When Ga3B4P7 (I-4m2) is calculated with DFT-PBEsol, the elastic constant C33 is 242.9 GPa, the elastic constant C44 is 106.0 GPa, the Poisson's ratio (Hill average) is 0.205, the Vickers hardness (empirical estimate) is 13.71 GPa, the longitudinal speed of sound in a polycrystal is 8.086 km/s and the transverse speed of sound in a polycrystal is 4.923 km/s. When Ta3Sc2Zn (#123) is calculated with PET-OMat-S (machine-learned potential), the elastic constant C44 is 46.90 GPa, the Poisson's ratio (Hill average) is 0.399, the longitudinal speed of sound in a polycrystal is 3.790 km/s, the transverse speed of sound in a polycrystal is 1.556 km/s and the elastic Debye temperature is 196.6 K. When SrAlF6 (#225) (+1.2% equibiaxial strain in (001)) is calculated with DFT-PBEsol, the volume is 19 Å³/atom. When SbN9 (R-3) (at 2 GPa) is calculated with r²SCAN+D3(BJ), the calculated smallest direct gap is 2.833 eV.